Computed values

formula  space group  system  method  remark  result
SrScSb  I4/mmm  neutral $\mathrm{Sb_{Sc}}$, periodic cell with 30 atoms  HSE12s  -  N(E) within ~0.4 eV of E$_{F}$ 0.564 states/eV per atom
Zr$_{6}$GeSb$_{2}$  P31m  neutral $\mathrm{Zr_{Sb}}$, periodic cell with 27 atoms  HISS  -  N(E) within ~0.4 eV of E$_{F}$ 0.447 states/eV per atom
(0001)-oriented TiZn$_{6}$ surface  R-3m  6.9 Å thick film  BEEF-vdW  doubtful: it includes the strain energy of another functional's geometry  surface formation energy 1.07 J m⁻²
K₂MnH₆  No. 225  -  LDA  -  V/N 13.4 Å3/atom
Ta$_{2}$Nb$_{5}$  C2/m  -  r²SCAN  -  unit-cell edge length a 9.891 Å; b lattice parameter 4.678 Å; c 5.481 Å
(010)-oriented FeAsSe surface  P2$_{1}$/c  14.5 Å thick film  r²SCAN+rVV10  -  E$_{vac}$ − E$_{CBM}$ 4.71 eV
ZrPtSSe$_{3}$  Cm  -  LDA  -  theoretical direct gap E$_{g}$,dir 0.571 eV
Ti$_{2}$Pt$_{2}$S$_{3}$Se$_{5}$  Pm  -  LDA  -  N(E) within ~0.4 eV of E$_{F}$ 0.267 states/eV per atom
Cd$_{3}$HgS$_{3}$Se  R3m  $\mathrm{Ga_{Hg}}$, 1/4 substitution  PBEsol  -  substitution energy -0.43 eV
(010)-oriented Sr$_{3}$Mg$_{2}$Au$_{3}$Sn surface  Amm2  6.7 Å thick film  WC  -  N(E) within ~0.2 eV of E$_{F}$ 0.536 states/eV per atom
Sr$_{2}$TiO$_{3}$F$_{2}$  P4/nmm  -  PBEsol  -  Debye characteristic temperature from elastic data 416.0 K
(001)-oriented LaRhSn$_{2}$ surface  Cmcm  9.2 Å thick film  OFR2  -  N(E) within ~0.2 eV of E$_{F}$ 0.719 states/eV per atom
Ge$_{3}$Sb$_{2}$Se$_{3}$Te$_{3}$  P1  neutral $\mathrm{V_{Te}}$ (next to 6 Sb), periodic cell with 33 atoms  PBEsol  doubtful: the average over energy may be far from the value at the Fermi level itself, and can even change the other way  N(E) within ~0.4 eV of E$_{F}$ 0.225 states/eV per atom
GaAl5N5P  R3  B substituting for Al (site 1 of 3), 1 in 10  DD-RSH-CAM  -  theoretical width of the largest electronic gap close to E$_{F}$ 3.674 eV; theoretical HOMO-LUMO gap 3.674 eV
(010)-oriented Ti$_{5}$FeN$_{6}$ surface  C2/m  4.5 Å thick film  r²SCAN  not the ground state  theoretical E$_{gap}$ 0.00 eV
(110)-oriented HfMoSi$_{4}$ surface  P4/mmm  9.1 Å thick film  LDA  -  WF 4.42 eV